[PET-OMAD-S (machine-learned potential)] GaBAl6N8 (Pm) (remark: doubtful: the cell and its end members may not have kept one structure): enthalpy of mixing ΔH_mix from the Pm end members GaAl3N4 and BAl3N4 = 18.59 meV atom⁻¹